DFT results

compound	symmetry	system	functional	remark	trajectory's peak potential energy above that of the defect-free crystal [eV]
SiC	P6_3mc	primary knock-on carbon atom, 4H polytype, on one of the polytype's inequivalent sites, bonded to 4 Si, 192-atom cell at 0 K, kicked about 3° off [11-20], 36° from pointing at a bonded neighbour, on a line that passes 0.2 Å from the C atom 3.1 Å ahead, one trajectory after a recoil of 20.6 eV	r2SCAN	not checked against measurements	17.75
Si	Fd-3m	primary knock-on silicon atom, 4-fold coordinated by Si, 144 atoms in the cell, 0 K, knock-on direction ≈3° from [-3-1-1] and 57° from an outward bond vector, Si atom 4.5 Å ahead and 0.2 Å off that line, one run with recoil energy 22.6 eV	RPBE on r2SCAN geometries	not checked against measurements	16.56